Simulation summary

Compound & Space group & Functional & Average distance from Cl to its 6 nearest neighbors [Å] \\
\hline
RbKTl$_{2}$Cl$_{4}$ & P2/m, No. 10 & hybrid DFT (HSE06) & 3.258 \\